Formula & Symmetry & Case & Method & Remark & Result \\
\hline
Cl3 Y1 & C2/m & - & r2SCAN+rVV10 & - & exfoliation energy 9.3 meV/Å²; exfoliation energy 47 meV/atom; layer ionisation energy 8.74 eV; layer electron affinity 3.19 eV; layer thickness between outermost nuclei 2.96 Å \\
Ca2ZrTiSi2O10 & P-1 & Al on Zr's site & r2SCAN with HSE06 band edges & - & emission width at 300 K (electron capture at charge 0) 0.85 eV \\
2H-WS₂ & - & Nb_W–V_S complex & DFT (r2SCAN) & - & lowest energy found relative to the nearest pair (charge -1, 3.96 Å apart) 0.04 eV; lowest energy found relative to the nearest pair (charge -1, 4.6 Å apart) 0.08 eV; lowest energy found relative to the nearest pair (charge -1, 5.06 Å apart) 0.03 eV \\
Bi1 O4 Sc1 & Cmmm & V_O center, 4g, (x, y, z) = (0.31, 0, 0), μi fixed by the compound's decomposition phases & r2SCAN with HSE06 band edges & further charges may be stable & formation energy with Fermi level at valence band top (charge +2) -0.70 eV; formation energy with Fermi level at valence band top (charge +1) 0.50 eV; formation energy with Fermi level at valence band top (charge 0) 1.82 eV \\